Simulation summary

Compound; Space group; System; Method; Calculated energy band gap [eV]; measured
Cr2O3; R-3c; -3% biaxial strain in the (0001) plane; r2SCAN0; 5.8; unstrained Cr2O3 (eskolaite, R-3c): band gap = 3.5 eV